Simulation summary

Ba4CaS5 (R-3m) | MACE-MPA-0 (machine-learned potential) | K0: 45 GPa
Cu2ZnSnS2TeSe (Cm) | HSE12 | theoretical band-gap energy: 0.97 eV
NiCuTe (F-43m), at 15 GPa | HSE06 | theoretical band-gap energy: 0.00 eV
TiHf2Ba3P6 (No. 12) | optB88-vdW | formation energy per atom: -1.21 eV/atom